compound & space group & system & method & greatest distance moved by any host atom [Å] \\
\hline
rhombohedral Ta3W2Mo3 & R-3m, rhombohedral & neutral B interstitial (B_i), calculated in a cell of 32 atoms & r2SCAN & 0.430 \\
monoclinic RbC3O3 (rubidium rhodizonate) & C2/m, monoclinic & neutral He interstitial (He_i), calculated in a cell of 28 atoms & r2SCAN & 0.437 \\